Task: estimate the DFT-PBEsol result for Znᵢ in c-BN (uncharged) (remark: from a small supercell, whose images affect the defect strongly).
Answer: distance from Zn to N (the 4th nearest N) 1.84 Å and stretching force constant between Zn and N (the 4th nearest N) 16.2 eV/Å²